DFT results

Compound	Symmetry	Method	Result
K2Ba2Te3	P213, no. 198	r2SCAN+rVV10	elongation of the equilibrium shape 1; flatness of the equilibrium shape 1; share of the equilibrium shape on its main form of face 38 %; mean surface energy of the equilibrium shape 0.50 J/m²; formation energy of a 5 nm particle -1.558 eV per atom; sphericity of the equilibrium shape 0.97
MgTi2N3	C2/m, no. 12	r2SCAN	elongation of the equilibrium shape 1.01; mean surface energy of the equilibrium shape 1.30 J/m²; formation energy of a 5 nm particle -1.593 eV per atom
Ti2V5W5Cd6	Pmm2, no. 25	r2SCAN	elongation of the equilibrium shape 1.03; flatness of the equilibrium shape 2.73; share of the equilibrium shape on its main form of face 58 %; mean surface energy of the equilibrium shape 1.22 J/m²; formation energy of a 5 nm particle 0.173 eV per atom; sphericity of the equilibrium shape 0.76
HfZr4N4	I4/m, no. 87	r2SCAN	elongation of the equilibrium shape 1; flatness of the equilibrium shape 1.09; share of the equilibrium shape on its main form of face 61 %; mean surface energy of the equilibrium shape 1.68 J/m²; formation energy of a 5 nm particle -1.540 eV per atom; sphericity of the equilibrium shape 0.83
YScO3	Ibca, no. 73	r2SCAN	elongation of the equilibrium shape 1.01; flatness of the equilibrium shape 1; share of the equilibrium shape on its main form of face 100 %; mean surface energy of the equilibrium shape 1.04 J/m²; formation energy of a 5 nm particle -3.706 eV per atom; sphericity of the equilibrium shape 0.85
Zr3GaO	Cmcm, no. 63	r2SCAN	elongation of the equilibrium shape 1.11; flatness of the equilibrium shape 1.07; share of the equilibrium shape on its main form of face 33 %; mean surface energy of the equilibrium shape 1.75 J/m²; formation energy of a 5 nm particle -1.267 eV per atom; sphericity of the equilibrium shape 0.94
Sc3Ti5N8	R-3m, no. 166	r2SCAN	elongation of the equilibrium shape 1; flatness of the equilibrium shape 1; share of the equilibrium shape on its main form of face 100 %; mean surface energy of the equilibrium shape 1.42 J/m²; formation energy of a 5 nm particle -1.894 eV per atom; sphericity of the equilibrium shape 0.81
CoGe2	Cmce	r2SCAN	elongation of the equilibrium shape 1.01; flatness of the equilibrium shape 1.01; share of the equilibrium shape on its main form of face 37 %; mean surface energy of the equilibrium shape 1.22 J/m²; formation energy of a 5 nm particle 0.126 eV per atom; sphericity of the equilibrium shape 0.95